We ran r2SCAN+rVV10 on Ag3NpBr8 (R-3m) and found that its N(E$_F$) with SOC is 0.62 per eV per atom.
When Y$_8$CSe$_3$S$_3$ (R$\bar{3}$m) is calculated with r2SCAN (remark: metallic, and in good metals electrons carry most of the heat), the K/G is 1.56, the speed of sound (longitudinal) is 5.49 km s⁻¹, the S-wave velocity V$_S$ is 3.23 km s⁻¹, the average speed of sound is 3.58 km s⁻¹, the Debye temperature T$_D$ is 373 K and the theoretical minimum κ$_L$ is 0.82 W m⁻¹ K⁻¹.
When Ca$_2$Pt$_4$Zn$_3$Ge (P$\bar{4}$m2) is calculated with r2SCAN, the unscreened Drude plasma frequency ħω_p is 4.49 eV, the minimum unscreened plasma energy over polarizations is 3.35 eV, the lowest plasmon energy is 10.88 eV, the plasmonic quality factor −ε$_1$/ε$_2$ at 633 nm is 0.61, the solar absorptance of an opaque sample is 34 % and the visible transmittance T$_{vis}$ at a film thickness of 10 nm is 29 %.
We ran r2SCAN on YPd4Cu3 (P4/mmm) and found that its avg. Bader vol. (Y) is 13.1 Å^3, its avg. Bader vol. (Pd) is 17.5 Å^3 and its avg. Bader vol. (Cu) is 12.2 Å^3.